DFT results

When TiWGe2Si2 [P4mm] is calculated with LDA, the density of electronic states g(E) within roughly 0.2 eV on either side of the Fermi level is 0.332 states/eV per atom.

We ran LDA on VTa3 [Fm-3m] and found that its atomic volume is 16.0 Å3/atom.

We ran LDA on AlCuAg2 [I-4m2] and found that its E_form is -0.09 eV atom⁻¹.

We ran PBE on TiAgPtRu [F-43m] and found that its density of electronic states g(E) within roughly 0.2 eV on either side of the Fermi level is 1.040 states/eV per atom and its average v_F is 2.452 10⁵ m/s.

We ran Tersoff (force field) on ordered Ge0.75Si0.25 [P-4m2] (+3% [001] uniaxial strain) and found that its atomic volume is 22.2 Å3/atom.

When cubic BAs [F-43m] (+2.4% biaxial strain in the (111) plane, other dimensions held) is calculated with WC, the theoretical minimum direct band gap is 2.987 eV. Measurements on unstrained BAs (F-43m) find a smallest direct gap of 4.12 eV (298 K, ellipsometry).

When MoSnSe4 [I-4] is calculated with LDA, the E_form is -0.14 eV atom⁻¹.

When AlCu2Ru [F-43m] is calculated with AM05 (remark: doubtful), the density of electronic states g(E) within roughly 0.2 eV on either side of the Fermi level is 0.372 states/eV per atom.